Compound	Case	Functional	Remark	Result
cobalt atom replacing tungsten next to a missing sulfur atom in a free-standing 2H-WS2 monolayer	-	DFT-HSE06	such sites, shapes and spins missed their lab check	minimum Co–S distance for defect charge +1 2.21 Å; atomic charge of Co by Bader partitioning, total charge +1 0.55 e; net spin magnetic moment (q = 0) 1 μ_B; minimum Co–S distance for defect charge 0 2.21 Å; atomic charge of Co by Bader partitioning, total charge 0 0.57 e; net spin magnetic moment (q = -1) 0.0 μ_B
wurtzite cadmium sulfide	cobalt replacing cadmium	r2SCAN+rVV10	-	d_NN(Co–S) at q = 0 2.31 Å; Co off-site displacement, q = 0 0.02 Å